Computed values

zincblende BP [F4̄3m, no. 216], B-site Cd by DFT-HSE06 (remark: not converged with the cell's size; not checked against measurements) => trap level E_t − E_v (1+/0) 0.22 eV, trap depth E_c − E_t (1+/0) 1.75 eV, trap level E_t − E_v (0/1−) 0.73 eV, trap depth E_c − E_t (0/1−) 1.23 eV
OH adsorbed on Si-terminated PtSi(011) (axes b < a < c) precovered with 7.6 O per nm², 1.58 nm² cell by optB88-vdW//rev-vdW-DF2 (remark: the same calculation in rev-vdW-DF2 missed its lab check on clean surfaces; the surface itself rearranges; the layer rearranges into a lower form than its reference; may include a further rebuilding of the surface) => formation energy ΔE_f with respect to gaseous H₂O and H₂ -1.25 eV, coverage-induced change in adsorption energy from the clean surface (positive if weaker) 0.27 eV
cubic SrTiO₃ (Pm-3m) containing 2.1×10²¹ cm⁻³ substitutional F on O sites (4.17% site fraction), neutral dopants in a periodic supercell, undoped r2SCAN lattice parameters, without SOC by HSE06 on r2SCAN geometries (remark: not checked against measurements; forms that distort the whole host were lower) => band velocity renormalization v/v_undoped at the Fermi surface (corrected for Brillouin-zone folding) 0.93, retained spectral weight (unfolded band, Fermi surface) 95 %, relative F weight in the band's Fermi-surface states 0.1 %, contribution of the replaced host atom to the band at the Fermi surface before doping 0.1 %
AlCl₃ on the Al-terminated (110) surface of γ-TiAl bearing 6.6 I atoms per nm², periodic surface cell of 1.37 square nanometres by RPBE//rev-vdW-DF2 (remark: may include a further rebuilding of the surface; a rough estimate, and no saddle; the path's top lies elsewhere) => energy required to push the molecule through the adsorbed layer, relative to the gas 3.01 eV
reaction Ir(Me-amd)(CO)* → Ir(Me-amd)* + CO* on Si-terminated IrSi(011) (axes b < a < c) precovered with 15.3 Si per nm², 1.57 nm² cell, Me-amd: N,N'-dimethylacetamidinate by harmonic transition-state theory on RPBE//rev-vdW-DF2 (remark: the surface itself rearranges; the layer is metastable) => log10 of the forward rate constant in s⁻¹ at 200 °C 0.4, log10 of the forward rate constant in s⁻¹ at 300 °C 2.7, log10 of the forward rate constant in s⁻¹ at 400 °C 4.4
zinc-blende InP [F-43m], Au on In's site, charge +1, spin 3/2, about Td symmetry, nucleus: In with 4 P at 2.56 Å, 7.22 Å from the atom with the most spin, mean of 12 alike by PBEsol on HSE06 geometries (remark: the ground state is unsure; a mean over unlike nuclei or directions; not a gapped ground state in this method) => net spin within the atom's Voronoi cell 0.000 electrons
polar Pca2₁ phase of ZrO₂ with 6.25 cat.% Ga and compensating vacancies on 1.56% of O sites, coherent with the (001) plane of the polar phase at +2% biaxial strain, in its own most stable orientation, one SQS supercell (Zr₃₀Ga₂O₆₃) by r2SCAN+rVV10 (remark: not checked against measurements) => relative energy (polar Pca2_1 film = 0) -10.9 meV per formula unit
SiCH3 adsorbed on Si-terminated TaSi2(10-12) precovered with 11.8 Si per nm², 1.53 nm² cell by rev-vdW-DF2 (remark: this method missed its lab check on clean surfaces; the surface itself rearranges) => ΔE_f (vs. CH₄(g), SiH₄(g), H₂(g)) -0.24 eV, coverage-induced change in adsorption energy from the clean surface (positive if weaker) 0.34 eV
aqueous cleavage of the Si-O bond of SiF-O at a corner of the cube Si8O12, whose other corners bear H (a cluster model of SiO2) by H3PO4, 3 added explicit waters, c(etchant) = 1 mol/L, along the associative path by r2SCAN-D4/SMD//B3LYP-D4 (remark: this method missed its lab check; the change with temperature is unreliable) => log10(k_Eyring/s⁻¹) per bond at 80 °C with 1 mol/L etchant 2.1, log10(k_Eyring/s⁻¹) per bond at 160 °C with 1 mol/L etchant 2.0
Σ3 (111)[1-10] symmetric tilt grain boundary in fluorite CoSi2, pulled perpendicular to the grain boundary at 0 K, cross-sectional lattice fixed, 30 sites, minimum width 3.8 Å, boundaries spaced 15 Å, plane waves to 450 eV, strain counted from the clean bicrystal by DFT-r2SCAN (remark: a lower structure of the boundary may exist; the cell has a further fault beside this boundary) => distance between the Co-Si neighbours that the load stretches most (at the highest stress) 3.12 Å, maximum cavity radius at peak stress, measured to the closest nucleus 2.3 Å, max. lateral slip, neighbouring atoms, at peak stress 0.0 Å
Sr-Ge co-doped h-BN-like GaN (8.33% Sr, 8.33% Ge of cation sites), constrained to be planar, no applied stress, one SQS realization with cell contents Ga₄₀Sr₄Ge₄N₄₈ by r2SCAN+rVV10 => ECN(Ga) 3.7, d_mean(Ga), bond length 1.965 Å, ECN(Sr) 4.7, d_mean(Sr), bond length 2.354 Å, ECN(Ge) 4.6, d_mean(Ge), bond length 1.962 Å
reaction (CH₃)₂NNH₂* → N(CH₃)₂* + NH₂* on Ir(111) precovered with 3.1 acac per nm², 1.61 nm² cell, acac: acetylacetonate by harmonic transition-state theory on optB88-vdW//rev-vdW-DF2 (remark: the same calculation in rev-vdW-DF2 missed its lab check on clean surfaces' barriers; the layer has a lower arrangement that the search missed; the layer rearranges into a higher form than its reference, and a lower one may exist; the search may have missed a lower arrangement of the layer; may be too fast, as any rise to the separated fragments isn't counted) => log10 of the forward rate constant in s⁻¹ at 200 °C 6.3, log10 of the forward rate constant in s⁻¹ at 300 °C 7.0, log10 of the forward rate constant in s⁻¹ at 400 °C 7.5
amorphous InZnO_x (In/Zn = 5/1), O atom (bonded to 3 In and 1 Zn; 3.21 Å from the defect) at an O vacancy (charge +2; the missing O was bonded to 3 In; nearest metals In at 2.3 Å, In at 2.5 Å, In at 2.8 Å, In at 3.2 Å and In at 3.2 Å) by DFT-r2SCAN (remark: such values missed their lab check; a learned potential made the glass) => ¹⁷O C_Q -3.08 MHz, η (EFG) 0.27
ligand redistribution RuHF₄(g) + SiH₄(g) → RuH₂F₃(g) + SiH₃F(g) by r2SCAN-D4//ωB97X-D3(BJ) (remark: not checked against measurements) => enthalpy change from separated reactants to the quartet-path TS at 298 K 34.7 kJ/mol
amorphous Ga₂O₃ (a-Ga₂O₃), Ga atom (bonded to 4 O; 3.26 Å from the defect) at an O vacancy holding two H (charge +2; as one H on metal and a hydroxyl; the missing O was bonded to 3 Ga; nearest metals Ga at 1.8 Å, Ga at 1.8 Å, Ga at 2.3 Å, Ga at 2.9 Å and Ga at 3.3 Å) by DFT-r2SCAN (remark: such values missed their lab check; a learned potential made the glass) => quadrupole interaction constant C_Q of the ⁷¹Ga nucleus 14.6 MHz, η (EFG) 0.55
a-SiO₂ slab with a trimethylsilyloxy surface density of 2.1/nm² and a surface OH density of 2.1/nm², etch step (*O)3Si(OSi(CH3)3) + HF(g) + NH3(g) → (*O)3SiF + NH3(g) + Si(CH3)3(OH)(g) (HF replacing OSi(CH3)3, with NH3 as the proton's relay), initial d(Si-O) = 1.59, 1.61, 1.65, 1.65 Å at the reacting Si, 1.59 Å bond broken, cell area 1.45 nm² by r2SCAN+rVV10 (remark: one patch of a glass that a learned potential made; one site of one small amorphous model) => d(Si–F) of the new bond in the product 1.58 Å
GaAs(110) with one OH adsorbed at each top-layer Ga site and one H at each top-layer As site, W atom (in F5W; bonded to 5 F, and to O of the surface) of the adsorbed product of the step O-H* + WF6 → O-WF5* + HF, at a coverage of 0.74/nm² by r2SCAN ΔSCF on r2SCAN+rVV10 geometries (remark: not checked against measurements; the surface is metastable, as it has a lower form; the product may have lower forms; less sure for a transition metal in a compound) => initial-state W 4f7/2 chemical shift referenced to W bonded to 6 F atoms in the free WF₆ molecule -1.74 eV
W₂N (tungsten nitride) [I4₁/amd, no. 141], free-standing (101) nanofilm (thickness 0.38 nm), 6-atomic-layer slab, W-terminated on both sides, each cut 0.94 Å above the next N/W layer, transport along [010] at 300 K by PBEsol on rescaled r2SCAN geometries (remark: not checked against measurements) => G_ball/W 3.55 G₀/nm, Sharvin conductance per unit cross section G_Sh/A 0.733 ×10¹⁵ S/m², conductance per unit cross section relative to bulk in the ballistic limit 0.799, conductivity relative to bulk at the same constant relaxation time 0.371
Ge(100)-(2×1) surface with one OH and one H per dimer (all OH on the same side of the dimer row), etch step (*Ge)2(*GeH)Ge(OH) + HF(g) → (*Ge)(*GeH)GeF(OH) + *GeH (HF breaking the Ge-Ge back bond), reacting Ge with initial Ge–O 1.80 Å and Ge–Ge 2.44, 2.45, 2.52 Å, 2.44 Å bond cleaved, 1.28 nm² supercell by rev-vdW-DF2//r2SCAN+rVV10 (remark: r2SCAN+rVV10 missed its lab check on barriers) => activation energy from the adsorbed state 1.74 eV, TS energy relative to isolated reactants 0.95 eV, reverse barrier height 0.99 eV
H diffusion along the (11-24)[1-100] symmetric tilt grain boundary in hcp Ru by RPBE (remark: the same calculation in r2SCAN missed its lab check) => activation energy for migration of interstitial H along [11̄00] 0.70 eV, activation energy for migration of interstitial H along [224̄3̄] 0.62 eV
N vacancy near the interface of SiO2 on Si3N4 (model 2), 4.9 Å into a-Si₃N₄ from interface 2, 3 Si neighbors (E_F = E_VBM of a-Si₃N₄, μ set by N₂ molecules) by DFT-r2SCAN (remark: one site in one model; its rebonding leaves an atom further out short of a bond; not checked against measurements) => defect formation energy in charge state +3 0.53 eV
layered hexagonal (held flat) ZnO with S on 2.08% of the anion sites, relaxed lattice, Zn₄₈O₄₇S simulation cell by r2SCAN+rVV10 (remark: the same calculation in HSE06 missed its lab check) => calculated band gap (counting any defect levels) 1.28 eV
m-ZrO₂, Zr-site Ti next to Zr-site Sr, lowest-energy configuration for each charge state by DFT-HSE06 (remark: the pair may not be bound; the supercell may bias an open shell's anisotropy; not checked against measurements) => Fermi level above E_V at which the stable charge state changes between -2 and -3, for a hydrostatic volume change of -1.5% 4.466 eV, Fermi level above E_V at which the stable charge state changes between -2 and -3, for a hydrostatic volume change of +1.5% 4.348 eV, (-2/-3) charge transition level above the VBM at -2% biaxial strain in the (001) plane 4.687 eV, (-2/-3) charge transition level above the VBM at +2% biaxial strain in the (001) plane 4.183 eV, Fermi level above E_V at which the stable charge state changes between -2 and -3, at -1% strain under uniaxial stress along [100] 4.460 eV, Fermi level above E_V at which the stable charge state changes between -2 and -3, at +1% strain under uniaxial stress along [100] 4.344 eV
MoSi2 [I4/mmm], Os migration by the vacancy mechanism, on Mo's site, paired with a vacancy of Mo by DFT-r2SCAN (remark: not checked against measurements; may not be converged with the cell's size) => binding energy of the solute–vacancy pair (positive values mean binding) 0.26 eV